| Compound | Symmetry | Case | Functional | Remark | Result |
|---|---|---|---|---|---|
| Sc4ZrFe5 | P4/mmm | under an applied pressure of 6 GPa | HSE | doubtful | density of states within about 0.2 eV of the Fermi energy 0.577 states/eV per atom; DOS spin polarization near EF -0.75 %; largest on-site spin moment 3.197 μB |
| VCo5Al2 | R-3m | - | HISS | doubtful: the run may have ended in a false, metastable or unconverged electronic or spin state | density of states within about 0.2 eV of the Fermi energy 0.331 states/eV per atom; DOS spin polarization near EF -17.44 %; largest on-site spin moment 2.196 μB |
| ZnNi5 | Cmmm | uniaxially strained by +1.5% along [100] | HSE | - | density of states within about 0.2 eV of the Fermi energy 0.340 states/eV per atom; DOS spin polarization near EF -41.67 %; largest on-site spin moment 0.784 μB |
| Co3CuAl4 | P4/mmm | - | LDA (VWN) | - | density of states within about 0.2 eV of the Fermi energy 0.391 states/eV per atom |